Calculated properties

Pt2S3Se, neutral vacant S site (VS) (site 1 of 3) in a sheet, 36-atom simulation cell, with respect to the elemental phases
functional: r²SCAN+D3(BJ)
ΔEf: 2.2 eV

Y3RhGa3Si2 (No. 157), neutral Y self-interstitial (Y_{i}), 27-atom simulation cell, with respect to the elemental phases
functional: vdW-DF3-opt1
remark: doubtful: it includes the strain energy of another functional's geometry
ΔEf: 5.0 eV

SrGe2 (No. 166), neutral vacant Ge site (VGe) (site 2 of 2), 24-atom simulation cell, Ge-rich chemical potentials
functional: DFT (PBEsol)
remark: doubtful
ΔEf: 1.0 eV

MgLa2Ge2 (No. 127), neutral La-on-Mg antisite (LaMg), 30-atom simulation cell, with respect to the elemental phases
functional: DFT (PBEsol)
ΔEf: 0.5 eV

HfCrAl4 (Pmma), neutral N interstitial, 24-atom cell, from the pure elements
functional: MACE-MPA-0 (machine-learned potential)
ΔEf: -1.5 eV

Gd2CuS2Te2O14 (P-1), neutral O vacancy (site 1 of 7), 42-atom cell, from the pure elements
functional: hybrid DFT (HSE06)
remark: doubtful: it includes the strain energy of another functional's geometry
ΔEf: 2.5 eV

RbKSr2I6 (No. 146), neutral interstitial Ar atom (Ar_{i}), 30-atom simulation cell, with respect to the elemental phases
functional: MACE-MPA-0 (machine-learned potential)
ΔEf: 0.4 eV

Sb6STe8 (Cm), neutral Te vacancy (site 5 of 5), 30-atom cell, from the pure elements
functional: HSE06+D3(BJ)
remark: doubtful: it includes the strain energy of another functional's geometry
ΔEf: 1.9 eV